Q: What does DFT-HSE06 give for La4Nb3O12(AsO4) in P-4?
A: The calculated band gap is 5.76 eV.

Task: estimate the DFT-HSE06 result for KFeZnAs2 in I-4m2.
Answer: calculated band gap 0.68 eV